a-SiCN:H with 39 at.% H (modeled as Si₃₆N₂₂C₂₈H₅₄), reaction Si-H + H2S → Si-SH + H2 of one molecule with one Si-H bond, at one 1.5 Å bond picked for a low product, with the attacked Si bonded to 1 H, 1 N and 2 C, and the leaving H to 1 Si, in the product by r2SCAN+rVV10 (remark: the glass is a bond-switching model) → separation between the Si under attack and the incoming molecule's S 2.18 angstrom